tetragonal NaHf2Ta2Al13Si (P4/nmm, No. 129); r2SCAN; particle flatness (Wulff model): 6.1; area fraction of the dominant facet family in the Wulff shape: 77 %; mean surface energy of the equilibrium morphology: 0.58 J/m^2; 5 nm particle formation energy: -0.222 eV/atom; ECS sphericity: 0.56
cubic indium gallium tungsten oxide InGaW3O12 (P213, No. 198); PBEsol (remark: with most of the surface rearranged); particle flatness (Wulff model): 1; crystal elongation from the Wulff construction: 1; ECS sphericity: 0.92
Ag2HgSnTe4 (P-42m); r2SCAN+rVV10 (remark: with most of the surface rearranged); particle flatness (Wulff model): 1.22; crystal elongation from the Wulff construction: 1; 5 nm particle formation energy: -0.034 eV/atom
monoclinic rubidium aluminum oxide Rb3Al11O18 (C2/m, No. 12); r2SCAN+rVV10; particle flatness (Wulff model): 3.53; area fraction of the dominant facet family in the Wulff shape: 65 %; mean surface energy of the equilibrium morphology: 0.70 J/m^2; 5 nm particle formation energy: -3.027 eV/atom; ECS sphericity: 0.66
tetragonal Pr2AlO3N (I4mm, No. 107); r2SCAN; particle flatness (Wulff model): 1
orthorhombic HfZr7Si10Se2 (Amm2, No. 38); r2SCAN; particle flatness (Wulff model): 5.17; mean surface energy of the equilibrium morphology: 0.62 J/m^2
K2HfSi3O9 (P63/m); r2SCAN; particle flatness (Wulff model): 1
rhombohedral CsRbNi18In16Sb4 (R3m, No. 160); r2SCAN+rVV10; particle flatness (Wulff model): 8.18; area fraction of the dominant facet family in the Wulff shape: 82 %; mean surface energy of the equilibrium morphology: 0.34 J/m^2; ECS sphericity: 0.48